Task: estimate the DFT (r2SCAN) result for Na4Bi3MnS8 (R-3m).
Answer: magnetisation μ_0M 0.13 T and degree of spin polarisation at the Fermi energy 100 %

Task: estimate the DFT (r2SCAN) result for La5Si3 (No. 193).
Answer: first-neighbor distance r(La–Si) 3.08 Å

Q: What does DFT (r2SCAN) give for Mg8RhAg2 (No. 12)?
A: The volume per atom is 19.4 Å³ per atom.

Task: estimate the r2SCAN shifted to the HSE06 gap result for EuGaTeO6 (No. 149).
Answer: ordinary index n_o at 589 nm (E ⊥ c) 1.93 and refractive index at 589 nm for light polarized along c 1.94